According to r²SCAN, In3PdIr2Mg3 in P-62m has a theoretical band gap including spin-orbit coupling of 0.00 eV. At the r²SCAN level, Mg8Zn2Sn in C2/m shows a theoretical band gap including spin-orbit coupling of 0.00 eV. According to HSE06, GaGe2Bi in I-42d has a theoretical band gap including spin-orbit coupling of 0.00 eV. At the r2SCAN+rVV10 level, VZrTe4 in C2/m shows a theoretical band gap including spin-orbit coupling of 0.00 eV.